With r²SCAN, we obtain for an O atom (bonded to 1 In and 2 Ga; 2.43 Å from the defect) at an O vacancy holding one H (charge -1; as H on metal; the missing O was bonded to 2 In, 1 Ga and 1 Zn; nearest metals Zn at 1.8 Å, Ga at 1.9 Å, In at 2.0 Å, In at 2.6 Å and In at 3.8 Å) in low-density amorphous InGaZnO₄ (5.24 g/cm³) (remark: such values missed their lab check; a learned potential made the glass; it may ionize in a larger cell; metals trap two of the electrons, and in HSE06 such forms are almost never as stable as charge +1) a NQCC C_Q for ¹⁷O of 4.38 MHz and an electric-field-gradient (EFG) asymmetry η of 0.37.